Calculated properties

## ZrFePd₆ (P4/mmm)
r2SCAN meta-GGA results
plasma energy: 3.59 eV
RMS Fermi velocity: 5.04 ×10⁵ m/s
resistivity–mean free path product (ρλ): 23.1 ×10⁻¹⁶ Ω m²
smallest principal plasma frequency: 2.83 eV
largest intraband plasma frequency: 3.92 eV
ρ0λ along the best axis: 20.2 ×10⁻¹⁶ Ω m²

## Zr2NiPdAu2In2 (P-4m2)
r2SCAN meta-GGA results
plasma energy: 4.65 eV
RMS Fermi velocity: 5.93 ×10⁵ m/s
resistivity–mean free path product (ρλ): 14.0 ×10⁻¹⁶ Ω m²
smallest principal plasma frequency: 4.48 eV
largest intraband plasma frequency: 4.74 eV
ρ0λ along the best axis: 13.5 ×10⁻¹⁶ Ω m²

## Pt₉InSb₂ (P4/mmm)
r2SCAN meta-GGA results
plasma energy: 2.58 eV
RMS Fermi velocity: 3.62 ×10⁵ m/s
resistivity–mean free path product (ρλ): 29.6 ×10⁻¹⁶ Ω m²
smallest principal plasma frequency: 2.05 eV
largest intraband plasma frequency: 2.81 eV
ρ0λ along the best axis: 25.9 ×10⁻¹⁶ Ω m²

## BaNiAs₂ (Cmcm)
r2SCAN meta-GGA results
plasma energy: 3.09 eV
RMS Fermi velocity: 4.69 ×10⁵ m/s
resistivity–mean free path product (ρλ): 26.1 ×10⁻¹⁶ Ω m²
smallest principal plasma frequency: 1.97 eV
largest intraband plasma frequency: 3.74 eV
ρ0λ along the best axis: 18.1 ×10⁻¹⁶ Ω m²

## La₂YNi₂ (P4/mbm)
r2SCAN meta-GGA results
plasma energy: 2.78 eV
RMS Fermi velocity: 2.72 ×10⁵ m/s
resistivity–mean free path product (ρλ): 18.8 ×10⁻¹⁶ Ω m²
smallest principal plasma frequency: 2.54 eV
largest intraband plasma frequency: 3.21 eV
ρ0λ along the best axis: 14.9 ×10⁻¹⁶ Ω m²

## Sc₅Pd₄Al (P4/mmm)
r2SCAN meta-GGA results
plasma energy: 4.97 eV
RMS Fermi velocity: 5.20 ×10⁵ m/s
resistivity–mean free path product (ρλ): 11.5 ×10⁻¹⁶ Ω m²
smallest principal plasma frequency: 4.10 eV
largest intraband plasma frequency: 5.35 eV
ρ0λ along the best axis: 10.1 ×10⁻¹⁶ Ω m²

## Ni3RhGa4 (R3)
r2SCAN meta-GGA results
plasma energy: 4.05 eV
RMS Fermi velocity: 3.75 ×10⁵ m/s
resistivity–mean free path product (ρλ): 11.8 ×10⁻¹⁶ Ω m²
smallest principal plasma frequency: 3.91 eV
largest intraband plasma frequency: 4.32 eV
ρ0λ along the best axis: 10.7 ×10⁻¹⁶ Ω m²

## Ba₂AuGa (R3m)
r2SCAN+rVV10 results
plasma energy: 2.71 eV
RMS Fermi velocity: 4.18 ×10⁵ m/s
resistivity–mean free path product (ρλ): 31.0 ×10⁻¹⁶ Ω m²
smallest principal plasma frequency: 1.88 eV
largest intraband plasma frequency: 3.04 eV
ρ0λ along the best axis: 25.1 ×10⁻¹⁶ Ω m²

## V₅Ru₆As (Immm)
r2SCAN meta-GGA results
plasma energy: 1.83 eV
RMS Fermi velocity: 1.65 ×10⁵ m/s
resistivity–mean free path product (ρλ): 26.1 ×10⁻¹⁶ Ω m²
smallest principal plasma frequency: 1.46 eV
largest intraband plasma frequency: 2.07 eV
ρ0λ along the best axis: 21.9 ×10⁻¹⁶ Ω m²

## La₂Rh₂In₃ (C2/m)
r2SCAN meta-GGA results
plasma energy: 3.42 eV
RMS Fermi velocity: 4.21 ×10⁵ m/s
resistivity–mean free path product (ρλ): 19.0 ×10⁻¹⁶ Ω m²
smallest principal plasma frequency: 2.90 eV
largest intraband plasma frequency: 3.81 eV
ρ0λ along the best axis: 16.0 ×10⁻¹⁶ Ω m²

## Ag₂In₅ (I4/mmm)
r2SCAN meta-GGA results
plasma energy: 7.79 eV
RMS Fermi velocity: 11.9 ×10⁵ m/s
resistivity–mean free path product (ρλ): 10.3 ×10⁻¹⁶ Ω m²
smallest principal plasma frequency: 7.08 eV
largest intraband plasma frequency: 8.13 eV
ρ0λ along the best axis: 9.57 ×10⁻¹⁶ Ω m²

## Zr3Ni (Cmcm)
r2SCAN meta-GGA results
plasma energy: 2.65 eV
RMS Fermi velocity: 2.18 ×10⁵ m/s
resistivity–mean free path product (ρλ): 16.8 ×10⁻¹⁶ Ω m²
smallest principal plasma frequency: 2.20 eV
largest intraband plasma frequency: 3.04 eV
ρ0λ along the best axis: 13.4 ×10⁻¹⁶ Ω m²

## MnAgAuAl (F4̄3m)
r2SCAN meta-GGA results
plasma energy: 7.05 eV
RMS Fermi velocity: 9.12 ×10⁵ m/s
resistivity–mean free path product (ρλ): 10.3 ×10⁻¹⁶ Ω m²
degree of spin polarization of the current: 50 %

## NbCrSi (Pnma)
r2SCAN meta-GGA results
plasma energy: 1.48 eV
RMS Fermi velocity: 2.29 ×10⁵ m/s
resistivity–mean free path product (ρλ): 53.7 ×10⁻¹⁶ Ω m²
smallest principal plasma frequency: 1.46 eV
largest intraband plasma frequency: 1.51 eV
ρ0λ along the best axis: 52.1 ×10⁻¹⁶ Ω m²

## FeAl5 (I4/mcm)
r2SCAN meta-GGA results
plasma energy: 2.68 eV
RMS Fermi velocity: 3.78 ×10⁵ m/s
resistivity–mean free path product (ρλ): 27.1 ×10⁻¹⁶ Ω m²
smallest principal plasma frequency: 2.43 eV
largest intraband plasma frequency: 3.11 eV
ρ0λ along the best axis: 22.6 ×10⁻¹⁶ Ω m²

## Y₂IrPtSi₄ (Amm2)
r2SCAN meta-GGA results
plasma energy: 4.89 eV
RMS Fermi velocity: 7.10 ×10⁵ m/s
resistivity–mean free path product (ρλ): 15.1 ×10⁻¹⁶ Ω m²
smallest principal plasma frequency: 2.91 eV
largest intraband plasma frequency: 5.75 eV
ρ0λ along the best axis: 11.4 ×10⁻¹⁶ Ω m²